Calculated properties

Compound & Space group & Case & Method & Remark & Result \\
\hline
TaMoCo$_{4}$ & F$\bar{4}$3m & - & LDA & - & density of states within about 0.2 eV of the Fermi level 1.729 states/eV per atom \\
antiperovskite Fe3RhN & Pm-3m & -1% biaxial strain in the (001) plane & PBE & doubtful & density of states within about 0.2 eV of the Fermi level 0.809 states/eV per atom; spin polarisation near the Fermi level -48.32 % \\
HfTi$_{3}$Si$_{3}$Ge & Pm & - & r2SCAN+SOC & - & density of states within about 0.2 eV of the Fermi level 0.330 states/eV per atom \\
Cu2AsBr & No. 156 & uniaxial strain ε = +1.5% along [11-20] & PBE & - & density of states within about 0.2 eV of the Fermi level 0.390 states/eV per atom; mean Fermi velocity 4.736 10⁵ m/s; energy relative to the unstrained cell 0.252 meV/atom; uniaxial stress, positive in tension 0.264 GPa \\
MnFe2Pd & Pmmm & on the lattice of MnFe2Ni & LDA (VWN) & - & density of states within about 0.2 eV of the Fermi level 1.686 states/eV per atom; mean Fermi velocity 2.462 10⁵ m/s; largest spin moment on one atom 0.000 μB \\
Ge$_{2}$Sn & P3m1 & - & PBEsol & - & density of states within about 0.2 eV of the Fermi level 0.068 states/eV per atom \\
B27 titanium monosilicide & - & under uniaxial strain of +2% in the [100] direction & r2SCAN & - & density of states within about 0.2 eV of the Fermi level 0.294 states/eV per atom \\
TaMoCo$_{6}$ & P4/mmm & +4.5% biaxial strain parallel to (001) & WC & - & density of states within about 0.2 eV of the Fermi level 0.904 states/eV per atom; spin polarisation near the Fermi level -26.41 %; largest spin moment on one atom 0.643 μB \\